Calculated properties

amorphous InGaZnO4, Zn atom (bonded to 5 O; 3.88 Å from the defect) at interstitial H (charge -1; as H on metal; nearest metals Zn at 1.6 Å, Zn at 1.8 Å, In at 2.7 Å, In at 2.7 Å and Zn at 3.2 Å) by r²SCAN (remark: not checked against measurements; a learned potential made the glass; usually not the lowest form at this charge; includes a lasting rearrangement of the glass; without the cell's charged background, about 0.2 eV higher per unit of positive charge; with the core hole its sign may differ) -> initial-state Zn 1s core-level shift (CLS) from the mean Zn binding energy in the defect-free film -0.22 eV, change in the atom's initial-state Zn 1s binding energy on introducing the defect -0.06 eV